Within DFT (r2SCAN), Mo divacancy in Mo in Im-3m (remark: not checked against measurements) is found to have a migration volume of 0.3 Å³, a Vineyard attempt frequency of 21 THz and a magnitude of the saddle's imaginary frequency of 2.5 THz. Within DFT (r2SCAN), an Al_i center in Al3Ni in Pnma (remark: not checked against measurements; its lowest form is Al on Ni's site plus Ni interstitial) is found to have a migration volume (along c) of -0.4 Å³, a Vineyard attempt frequency (along c) of 53 THz and a magnitude of the saddle's imaginary frequency (along c) of 1.8 THz. Substitutional Pd on the Al sublattice paired with a single Al vacancy in Pd2Al3 in P-3m1 was studied in DFT (r2SCAN) (remark: not checked against measurements; its lowest form is 2 × Al vacancy plus Pd interstitial; a lower path may exist), where its migration volume (in the basal plane) equals 3.4 Å³, its Vineyard attempt frequency (in the basal plane) equals 13 THz and its magnitude of the saddle's imaginary frequency (in the basal plane) equals 3.8 THz. Within DFT (r2SCAN), paired Ti and Si vacancies in TiSi2 in Fddd (with a the shortest axis and c the longest) (remark: not checked against measurements; a lower path may exist) is found to have a migration volume (along a) of -3.1 Å³, a Vineyard attempt frequency (along a) of 110 THz and a magnitude of the saddle's imaginary frequency (along a) of 3.1 THz. A Zr_i center in Al3Zr in Pm-3m was studied in DFT (r2SCAN) (remark: not checked against measurements), where its migration volume equals 0.6 Å³, its Vineyard attempt frequency equals 31 THz and its magnitude of the saddle's imaginary frequency equals 2.9 THz. Within DFT (r2SCAN), Al on Y's site paired with one Y vacancy in Al3Y in P63/mmc (remark: not checked against measurements) is found to have a migration volume (along c) of 10.4 Å³, a Vineyard attempt frequency (along c) of 580 THz and a magnitude of the saddle's imaginary frequency (along c) of 2.0 THz. A Pt_i center in Pt2Si in I4/mmm was studied in DFT (r2SCAN) (remark: not checked against measurements), where its migration volume (along c) equals 5.0 Å³, its Vineyard attempt frequency (along c) equals 3.5 THz and its magnitude of the saddle's imaginary frequency (along c) equals 0.9 THz. Within DFT (r2SCAN), Al vacancy in PtAl2 in Fm-3m (remark: not checked against measurements) is found to have a migration volume of 1.2 Å³, a Vineyard attempt frequency of 19 THz and a magnitude of the saddle's imaginary frequency of 2.4 THz. Si on V's site paired with one V vacancy in VSi2 in P6222 was studied in DFT (r2SCAN) (remark: not checked against measurements; a lower path may exist; uses lower magnetic states in which it wasn't relaxed), where its migration volume (in the basal plane) equals 11.8 Å³, its Vineyard attempt frequency (in the basal plane) equals 45 THz and its magnitude of the saddle's imaginary frequency (in the basal plane) equals 3.0 THz. Ni vacancy in Ni2Si in Pnma was studied in DFT (r2SCAN) (remark: not checked against measurements), where its migration volume (along b) equals 3.1 Å³, its Vineyard attempt frequency (along b) equals 2.0 THz and its magnitude of the saddle's imaginary frequency (along b) equals 3.1 THz. Within DFT (r2SCAN), an Al_i center in Al3Ti in I4/mmm (D022 structure) (remark: not checked against measurements) is found to have a migration volume (along c) of 4.8 Å³, a Vineyard attempt frequency (along c) of 5.2 THz and a magnitude of the saddle's imaginary frequency (along c) of 4.3 THz. Within DFT (r2SCAN), substitutional Al on the Os sublattice paired with a single Os vacancy in Os2Al3 in I4/mmm (remark: not checked against measurements; a lower path may exist; uses lower magnetic states in which it wasn't relaxed) is found to have a migration volume (along c) of -1.1 Å³, a Vineyard attempt frequency (along c) of 6.4 THz and a magnitude of the saddle's imaginary frequency (along c) of 1.6 THz.